First-principles data

cubic La3Pd3Bi4(110) surface in I-43d; r2SCAN+rVV10; surface energy per unit area 0.98 J m⁻²
Hf2Zr2C3Bi2 in P-3m1; DFT-PBEsol; volumetric mass density 10.39 g/cc; formation energy ΔEcp relative to the most competing phases -14 meV atom⁻¹; density of states at the Fermi energy 0.17 per eV per atom
monoclinic Zn2Ge2AsP3 in C2; DFT-r2SCAN; K0 81 GPa
hexagonal W2Fe3Si in P63/mmc; DFT-r2SCAN; volume 12.6 Å3/atom
orthorhombic YAlI6 in Fdd2; r2SCAN+rVV10; net magnetization 0.00 μ_B/atom
hexagonal Ba5Bi3(0001) surface in P63/mcm; DFT-r2SCAN (remark: on (0001), nearest to Ba); r²SCAN co-adsorption energy of adjacent CH4 fragments -0.85 eV
rhombohedral CsZrTe2 in R-3m; r2SCAN+rVV10; area-weighted mean surface energy from the Wulff construction 0.38 J m⁻²; proportion of the equilibrium particle surface occupied by the dominant facet type 36 %; equilibrium morphology flatness 1; elongation of the Wulff shape 1.28; Wadell sphericity of the Wulff polyhedron 0.93; formation energy E_f of 5 nm NPs -1.062 eV/atom
cubic Ni3CuO in Pm-3m; DFT-r2SCAN; shear modulus μ 61 GPa; Young's modulus (Y) 165 GPa